crystal & case & theory & remark & E$_{a}$ (reverse) [eV] \\
\hline
bare alpha-quartz SiO$_{2}$ (0001) with bridging-oxygen (siloxane) termination & reaction SiH2(NEt2)2 → SiH2(NEt2)* + NEt2* (dissociative adsorption), 1.44 nm² cell & HSE06-D3(BJ)//r²SCAN+rVV10 & r2SCAN+rVV10 missed its lab check on barriers; another bond may react more easily; may be largely strain; the saddle may be that of another motion & 0.02 \\